Calculated properties

Task: estimate the r²SCAN result for VCoAs (Pnma, no. 62) (at 300 K).
Answer: cubic anharmonic force as a percentage of the harmonic force at classical thermal displacements 16, Γ$_{4ph}$ as a percentage of Γ$_{total}$ for heat-carrying phonons 4 and percentage of lattice thermal conductivity from wave-like tunnelling 1

Q: What does r2SCAN with spin–orbit coupling give for La$_{3}$TiAs$_{5}$ (P6$_{3}$/mcm, no. 193) (remark: The undoped crystal's own electrons and holes change the coefficient by 10 μV/K or more up to 10²¹ per cm³ at 300 K, up to 10²¹ at 600 K and up to 10²¹ at 900 K, and the second set's often at heavier doping and lower temperature too. Those values hang on the overlap, and on giving electrons and holes the same relaxation time. r2SCAN can close a real gap. HSE06 gives these bands no gap)?
A: The Seebeck coefficient at zero doping and 300 K with 1/τ(E) ∝ DOS(E) is 5 μV K⁻¹, the Seebeck coefficient at zero doping and 600 K with 1/τ(E) ∝ DOS(E) is 26 μV K⁻¹ and the Seebeck coefficient at zero doping and 900 K with 1/τ(E) ∝ DOS(E) is 34 μV K⁻¹.

Q: What does r²SCAN give for Ca$_{3}$Mg$_{2}$Cu$_{2}$P$_{4}$ (P$\bar{3}$m1, no. 164) (at 600 K)?
A: The median mean free path of heat-carrying phonons is 11 nm, the median phonon group velocity (heat-carrying modes) is 3.1 km s⁻¹ and the median lifetime of the phonons responsible for heat conduction is 3.8 ps.

Task: estimate the r2SCAN with spin–orbit coupling result for holes in MgGe2Se3 (Immm) (remark: The undoped crystal's own electrons and holes change the coefficient by 10 μV/K or more up to 10¹⁹ per cm³ at 900 K, and the second set's often at heavier doping and lower temperature too. Those values hang on the gap, and on giving electrons and holes the same relaxation time. r2SCAN usually makes a gap too narrow. HSE06 gives these bands a gap of 0.88 eV).
Answer: Seebeck coefficient (1e+18 cm⁻³ doping, 300 K) 364 μV K⁻¹, Seebeck coefficient (1e+19 cm⁻³ doping, 300 K) 177 μV K⁻¹ and Seebeck coefficient (1e+20 cm⁻³ doping, 300 K) 63 μV K⁻¹

Q: What does r²SCAN give for ZnIn$_{2}$SnP$_{4}$ (I$\bar{4}$2m, no. 121) (remark: signs depend on the cell's orientation)?
A: The second-order non-linear optical coefficient d14 is 81.3 pm/V.

Q: What does HSE06 with spin–orbit coupling give for Zr$_{2}$RuPtSb$_{2}$ (I$\bar{4}$2d, no. 122)?
A: The undoped electrical conductivity over relaxation time at 900 K is 0.00054 ×10¹⁸ per Ω m s.

Q: What does r2SCAN+rVV10 and r2SCAN give for SrCaZnAs$_{2}$ (Cmc2$_{1}$, no. 36)?
A: The centre of the most intense infrared absorption band is 195 1/cm, the absolute infrared intensity of the most intense band is 405 km/mol, the summed IR intensity ΣI_IR is 1385 km/mol and the highest polar longitudinal optical phonon frequency is 263 1/cm.

Task: estimate the HSE06 with spin–orbit coupling result for holes in Ag2HgGeTeS3 (Cm).
Answer: Seebeck coefficient (1e+18 cm⁻³ doping, 300 K) 582 μV K⁻¹, Seebeck coefficient (1e+19 cm⁻³ doping, 300 K) 385 μV K⁻¹, Seebeck coefficient (1e+20 cm⁻³ doping, 300 K) 199 μV K⁻¹ and Seebeck coefficient (1e+21 cm⁻³ doping, 300 K) 51 μV K⁻¹

Task: estimate the r2SCAN+U result for Co$_{3}$Sb$_{4}$O$_{6}$F$_{6}$ (R3, no. 146) (at 300 K).
Answer: lattice thermal conductivity (κ$_{l}$) along [100] 1.4 W/(m·K), b-axis lattice thermal conductivity 1.4 W/(m·K) and κ$_{L}$,c 1.5 W/(m·K)

Task: estimate the r²SCAN result for AgBS$_{2}$ (P2$_{1}$, no. 4).
Answer: static ε$_{r}$ 8

Q: What does r²SCAN give for Li$_{2}$SrSnS$_{4}$ (I$\bar{4}$2m, no. 121) (remark: signs depend on the cell's orientation)?
A: The bare electronic contribution to r$_{63}$ is 1.45 pm/V and the bare electronic contribution to r$_{41}$ is 1.49 pm/V.

Task: estimate the r2SCAN+U and PBEsol+U result for CoSnO3 (R3c).
Answer: electronic dielectric constant 5.24, ε$_{ion}$ 7.68, refractive index (RI) 2.29, birefringence Δn 0.080, reflectance in the transparent region below the gap 0.154 and α$_{el}$ 7.89 Å³ per formula unit

Q: What does r²SCAN give for Y$_{3}$O$_{2}$F$_{5}$ (Pnma, no. 62)?
A: The root-mean-square displacement of Y along one axis at 0 K is 0.035 angstrom, the root-mean-square displacement of O along one axis at 0 K is 0.053 angstrom and the root-mean-square displacement of F along one axis at 0 K is 0.063 angstrom.

Q: What does r2SCAN with spin–orbit coupling give for mobile electrons in ZnSnAs$_{2}$ (R3m, no. 160) (remark: The undoped crystal's own electrons and holes change the coefficient by 10 μV/K or more up to 10¹⁹ per cm³ at 300 K, up to 10²⁰ at 600 K and up to 10²⁰ at 900 K, and the second set's often at heavier doping and lower temperature too. Those values hang on the gap, and on giving electrons and holes the same relaxation time. r2SCAN usually makes a gap too narrow. HSE06 gives these bands a gap of 0.04 eV)?
A: The Seebeck coefficient (1e+18 cm⁻³ doping, 900 K) is -93 μV K⁻¹, the Seebeck coefficient (1e+19 cm⁻³ doping, 900 K) is -104 μV K⁻¹, the Seebeck coefficient (1e+20 cm⁻³ doping, 900 K) is -153 μV K⁻¹ and the Seebeck coefficient (1e+21 cm⁻³ doping, 900 K) is -71 μV K⁻¹.

Task: estimate the r2SCAN and r2SCAN+rVV10 result for Pb$_{5}$I$_{2}$F$_{8}$ (R3m, no. 160).
Answer: highest frozen-ion linear electro-optic coefficient 0.99 pm/V

Q: What does r2SCAN and r2SCAN+rVV10 give for Ba2ScAlSe5 (Cmc21)?
A: The static ε$_{r}$ is 13.